Calculated properties

## gas-phase dissociative electron attachment e⁻ + IrMeCl3 → IrMeCl2 + Cl⁻
ωB97M-V//ωB97X-D3(BJ) results
remark: not checked against measurements
reaction threshold energy from thermochemistry at 0 K: -1.25 eV

## polar o-phase (Pca21) Hf$_{0.5}$Zr$_{0.5}$O$_2$ (111) film with 3 layers of metal ions and vacuum on both sides, polar direction c, Hf/Zr/Hf/Zr plane sequence, per 45 Å² cell the positive face gains 1 F⁻ and the negative face has as many O replaced with F
r2SCAN+rVV10 results
remark: not checked against measurements
interplanar spacing of cation planes 1 and 2, indexed from the surface the polarization points toward: 2.959 angstrom
interplanar spacing of cation planes 2 and 3, indexed from the surface the polarization points toward: 2.935 angstrom